DFT results

formula & system & method & remark & log₁₀[k$_{∞}$(100 °C)/(cm³ molec⁻¹ s⁻¹)] & log₁₀[k$_{∞}$(200 °C)/(cm³ molec⁻¹ s⁻¹)] & log₁₀[k$_{∞}$(300 °C)/(cm³ molec⁻¹ s⁻¹)] & log₁₀[k$_{∞}$(400 °C)/(cm³ molec⁻¹ s⁻¹)] \\
\hline
gas-phase reaction HCl + Si(OCH3)(OSiH3)3 → CH3OH + SiCl(OSiH3)3 & second reactant: a molecular model of a methoxy group; surface modeled: silica & transition-state theory with Eckart tunneling on PW6B95-D3(BJ)//ωB97X-D3(BJ) & not checked against measurements & -24.9 & -22.7 & -21.2 & -20.2 \\
vapor-phase ligand metathesis of SiH$_{2}$I$_{2}$ with Al(CH$_{3}$)$_{3}$ giving SiHI$_{2}$CH$_{3}$ and AlH(CH$_{3}$)$_{2}$ & - & transition-state theory with Eckart tunneling on CCSD(T)//ωB97X-D3(BJ) & not checked against measurements; its basis overbinds saddles with such heavy atoms, so the barrier is probably too low & -25.1 & -23.1 & -21.7 & -20.8 \\
gas-phase oxidative addition Rh(C2H4)Cp + CH3OH → RhH(C2H4)(CH3O)Cp & - & transition-state theory with Eckart tunneling on PBE0-D3(BJ)//ωB97X-D3(BJ) & the same calculation in ωB97M-V missed its lab check on rates; may be far slower at low pressure & -17.6 & -17.0 & -16.6 & -16.3 \\
gas-phase reaction Al(CH3)3 + Si(OH)(OSiH3)3 → Al(OSi(OSiH3)3)(CH3)2 + CH4 & second reactant: a molecular model of a lone silanol; surface modeled: silica & transition-state theory with Eckart tunneling on PBE0-D3(BJ)//ωB97X-D3(BJ) & not checked against measurements; overstated, as the saddle lies below the reactants & -11.7 & -12.6 & -13.2 & -13.6 \\
gas-phase ligand exchange Ti(N(CH3)2)4 + Si2H6 → TiH(N(CH3)2)3 + CH3N(CH3)SiH2SiH3 & - & transition-state theory with Eckart tunneling on r²SCAN-D4//ωB97X-D3(BJ) & not checked against measurements & -22.1 & -20.7 & -19.8 & -19.1 \\
ligand exchange between MoCl$_{4}$ and SiH$_{3}$N(CH$_{3}$)$_{2}$ to give Mo(N(CH$_{3}$)$_{2}$)Cl$_{3}$ and SiH$_{3}$Cl in the gas phase & - & transition-state theory with Eckart tunneling on PBE0-D3(BJ)//ωB97X-D3(BJ) & not checked against measurements; overstated, as the saddle lies below the reactants & -14.6 & -14.8 & -14.9 & -15.0 \\
the gas-phase reaction CH3C(O)OH + SiH(OSiH3)3 → H2 + Si(OSiH3)3(OC(O)(CH3)) & second reactant: a molecular model of a hydride; surface modeled: silica & transition-state theory with Eckart tunneling on PW6B95-D3(BJ)//ωB97X-D3(BJ) & not checked against measurements & -27.1 & -24.6 & -23.0 & -21.8 \\
gas-phase reaction Si(CH3)2(N(CH3)2)2 + SiH(OSiH3)3 → Si(CH3)2(N(CH3)2)(Si(OSiH3)3) + HN(CH3)2 & second reactant: a molecular model of a hydride; surface modeled: silica & transition-state theory with Eckart tunneling on r²SCAN-D4//ωB97X-D3(BJ) & not checked against measurements & -42.9 & -37.3 & -33.5 & -30.9 \\